Calculated properties

1. NiCuAuZn in F4̄3m: r2SCAN Im ε_inter at ħω = 3 eV 8.2, Im ε_inter at ħω = 5 eV 5.5